Computed values

## gas-phase reaction Ir(acac)(CO)2 → Ir(acac)(CO) + CO, acac: acetylacetonate
a collision-limit estimate on ωB97M(2)//PBE0-D3(BJ) with Lindemann falloff results
remark: not checked against measurements
log10 of the upper limit to the rate constant in s⁻¹ at 300 °C in 100 Pa of N₂: -8.1

## gas-phase reaction SiBr3CH3 → SiBr2CH3 + Br
a collision-limit estimate on CCSD(T)//PBE0-D3(BJ) with Lindemann falloff results
remark: not checked against measurements
log10 of the upper limit to the rate constant in s⁻¹ at 300 °C in 100 Pa of N₂: -17.5

## gas-phase reaction Al(EtCp)I2 → AlI2 + EtCp
a collision-limit estimate on ωB97M-V//PBE0-D3(BJ) with Lindemann falloff results
remark: not checked against measurements
log10 of the upper limit to the rate constant in s⁻¹ at 300 °C in 100 Pa of N₂: -9.9

## gas-phase reaction ZrF4 → ZrF3 + F
a collision-limit estimate on ωB97M-V//PBE0-D3(BJ) with Lindemann falloff results
remark: not checked against measurements
log10 of the upper limit to the rate constant in s⁻¹ at 300 °C in 100 Pa of N₂: -41.9

## gas-phase reaction MoOCl → MoCl + O
a collision-limit estimate on PBE0-D3(BJ) with Lindemann falloff results
remark: not checked against measurements
log10 of the upper limit to the rate constant in s⁻¹ at 300 °C in 100 Pa of N₂: -42.5

## gas-phase reaction cyclo[CH(CH(CH3)2)CH2CH2CH(CH3)CH2CH2] → cyclo[CH(CH3)CH2CH2CHCH2CH2] + CH3CHCH3
a collision-limit estimate on CCSD(T)//PBE0-D3(BJ) with Lindemann falloff results
remark: not checked against measurements
log10 of the upper limit to the rate constant in s⁻¹ at 300 °C in 100 Pa of N₂: -10.5

## gas-phase reaction Hf(N(CH3)2)4 → Hf(CH3NCH2)(N(CH3)2)2 + HN(CH3)2
transition-state theory on ωB97M-V//PBE0-D3(BJ) with Lindemann falloff results
remark: this method missed its lab check on main-group rates; the saddle lies below the separated products
log10 of the upper limit to the rate constant in s⁻¹ at 300 °C in 100 Pa of N₂: -3.8

## gas-phase reaction Al(CH3CH(CH2)CH3)2(CH3) → Al(CH3CH(CH2)CH3)(CH3CHCH2)(CH3) + CH3
a collision-limit estimate on ωB97M(2)//PBE0-D3(BJ) with Lindemann falloff results
remark: not checked against measurements
log10 of the upper limit to the rate constant in s⁻¹ at 300 °C in 100 Pa of N₂: -10.8

## gas-phase reaction NbCl3 → NbCl2 + Cl
a collision-limit estimate on ωB97M(2)//PBE0-D3(BJ) with Lindemann falloff results
remark: not checked against measurements
log10 of the upper limit to the rate constant in s⁻¹ at 300 °C in 100 Pa of N₂: -23.8

## gas-phase reaction Ru(acac)2(CO)2 → Ru(acac)2(CO) + CO, acac: acetylacetonate
a collision-limit estimate on PBE0-D3(BJ) with Lindemann falloff results
remark: not checked against measurements
log10 of the upper limit to the rate constant in s⁻¹ at 300 °C in 100 Pa of N₂: 2.2

## gas-phase reaction Co(acac)2 → Co(acac) + acac, acac: acetylacetonate
a collision-limit estimate on ωB97M(2)//PBE0-D3(BJ) with Lindemann falloff results
remark: not checked against measurements
log10 of the upper limit to the rate constant in s⁻¹ at 300 °C in 100 Pa of N₂: -17.8

## the gas-phase reaction WOCl → WO + Cl
a collision-limit estimate on ωB97M-V//PBE0-D3(BJ) with Lindemann falloff results
remark: not checked against measurements; spin-orbit coupling is treated only roughly; a ground state's spin is unsure
log10 of the upper limit to the rate constant in s⁻¹ at 300 °C in 100 Pa of N₂: -29.7

## gas-phase reaction CH2NCCH → CHCNCH + H
a collision-limit estimate on ωB97M-V//PBE0-D3(BJ) with Lindemann falloff results
remark: not checked against measurements
log10 of the upper limit to the rate constant in s⁻¹ at 300 °C in 100 Pa of N₂: -21.2

## gas-phase reaction AlF2I → AlF2 + I
a collision-limit estimate on PBE0-D3(BJ) with Lindemann falloff results
remark: not checked against measurements
log10 of the upper limit to the rate constant in s⁻¹ at 300 °C in 100 Pa of N₂: -16.8

## gas-phase reaction CH3CH(CH3)NCH2 → CH3CHCH3 + CH2N
a collision-limit estimate on ωB97M(2)//PBE0-D3(BJ) with Lindemann falloff results
remark: not checked against measurements
log10 of the upper limit to the rate constant in s⁻¹ at 300 °C in 100 Pa of N₂: -8.7

## gas-phase reaction Al(acac)Cl2 → AlCl2 + acac, acac: acetylacetonate
a collision-limit estimate on r²SCAN-D4//PBE0-D3(BJ) with Lindemann falloff results
remark: not checked against measurements
log10 of the upper limit to the rate constant in s⁻¹ at 300 °C in 100 Pa of N₂: -31.0

## gas-phase reaction CH3CH(CH3)NCHCHNC(CH2)CH3 → CH3C(CH2)NCHCHNC(CH3)CH3 + H
a collision-limit estimate on r²SCAN-D4//PBE0-D3(BJ) with Lindemann falloff results
remark: not checked against measurements
log10 of the upper limit to the rate constant in s⁻¹ at 300 °C in 100 Pa of N₂: -9.3

## the gas-phase reaction Nb((CH3)3CN)(N(CH3)2)3 → Nb(N(CH3)2)3 + (CH3)3CN
a collision-limit estimate on PBE0-D3(BJ) with Lindemann falloff results
remark: not checked against measurements; a species has a lower, rearranged form
log10 of the upper limit to the rate constant in s⁻¹ at 300 °C in 100 Pa of N₂: -27.3

## gas-phase reaction CH3C(CH3)NH → CH3CNH + CH3
a collision-limit estimate on ωB97M(2)//PBE0-D3(BJ) with Lindemann falloff results
remark: not checked against measurements
log10 of the upper limit to the rate constant in s⁻¹ at 300 °C in 100 Pa of N₂: -15.4

## gas-phase reaction CH3NNH → CH3 + NHN
a collision-limit estimate on ωB97M(2)//PBE0-D3(BJ) with Lindemann falloff results
remark: not checked against measurements
log10 of the upper limit to the rate constant in s⁻¹ at 300 °C in 100 Pa of N₂: -5.7

## the gas-phase reaction MoO2F → MoO2 + F
a collision-limit estimate on ωB97M(2)//PBE0-D3(BJ) with Lindemann falloff results
remark: not checked against measurements
log10 of the upper limit to the rate constant in s⁻¹ at 300 °C in 100 Pa of N₂: -38.1

## gas-phase reaction CF3CHO → CF3CO + H
a collision-limit estimate on ωB97M-V//PBE0-D3(BJ) with Lindemann falloff results
remark: not checked against measurements
log10 of the upper limit to the rate constant in s⁻¹ at 300 °C in 100 Pa of N₂: -18.2

## gas-phase reaction MoO2Br2 → MoOBr2 + O
a collision-limit estimate on CCSD(T)//PBE0-D3(BJ) with Lindemann falloff results
remark: not checked against measurements
log10 of the upper limit to the rate constant in s⁻¹ at 300 °C in 100 Pa of N₂: -35.9

## gas-phase reaction ZnI2 → ZnI + I
a collision-limit estimate on CCSD(T)//PBE0-D3(BJ) with Lindemann falloff results
remark: not checked against measurements
log10 of the upper limit to the rate constant in s⁻¹ at 300 °C in 100 Pa of N₂: -17.4

## the gas-phase reaction CH3Cl → CH3 + Cl
a collision-limit estimate on r²SCAN-D4//PBE0-D3(BJ) with Lindemann falloff results
remark: not checked against measurements
log10 of the upper limit to the rate constant in s⁻¹ at 300 °C in 100 Pa of N₂: -17.6

## gas-phase reaction cyclo[C(CH3)CH2CH2CH2CH] → cyclo[C(CH3)CHCH2CH2CH] + H
a collision-limit estimate on r²SCAN-D4//PBE0-D3(BJ) with Lindemann falloff results
remark: not checked against measurements
log10 of the upper limit to the rate constant in s⁻¹ at 300 °C in 100 Pa of N₂: -12.7

## gas-phase reaction Ir(MeCp)(chd) → Ir(cyclo[CH2CHCHCHCHCH])(MeCp) + H, chd: 1,3-cyclohexadiene
a collision-limit estimate on PBE0-D3(BJ) with Lindemann falloff results
remark: not checked against measurements
log10 of the upper limit to the rate constant in s⁻¹ at 300 °C in 100 Pa of N₂: -15.6

## the gas-phase reaction CuCl → Cu + Cl
a collision-limit estimate on ωB97M(2)//PBE0-D3(BJ) with Lindemann falloff results
remark: not checked against measurements
log10 of the upper limit to the rate constant in s⁻¹ at 300 °C in 100 Pa of N₂: -26.3

## gas-phase reaction Al(CH3O)(CH3)2 → Al(CH3)2 + CH3O
a collision-limit estimate on PBE0-D3(BJ) with Lindemann falloff results
remark: not checked against measurements
log10 of the upper limit to the rate constant in s⁻¹ at 300 °C in 100 Pa of N₂: -23.5

## the gas-phase reaction Al(iPr-amd)Cl2 → AlCl2 + iPr-amd, iPr-amd: N,N'-diisopropylacetamidinate
a collision-limit estimate on r²SCAN-D4//PBE0-D3(BJ) with Lindemann falloff results
remark: not checked against measurements
log10 of the upper limit to the rate constant in s⁻¹ at 300 °C in 100 Pa of N₂: -25.2

## gas-phase reaction NiCp(NO) → Ni(NO) + Cp
a collision-limit estimate on PBE0-D3(BJ) with Lindemann falloff results
remark: not checked against measurements
log10 of the upper limit to the rate constant in s⁻¹ at 300 °C in 100 Pa of N₂: -15.7

## gas-phase reaction SiCl3OH → SiCl3O + H
a collision-limit estimate on r²SCAN-D4//PBE0-D3(BJ) with Lindemann falloff results
remark: not checked against measurements
log10 of the upper limit to the rate constant in s⁻¹ at 300 °C in 100 Pa of N₂: -28.2